formula & symmetry & case & functional & calculated largest gap near EF [eV] & calculated energy gap between occupied and unoccupied states [eV] \\
\hline
ScCu2InO4 & C2/m & Cd substituting for Sc, 1 in 4 & r²SCAN & 1.294 & 0.000 \\
AlBrS & C2/m, No. 12 & - & optB86b-vdW & 3.160 & 3.160 \\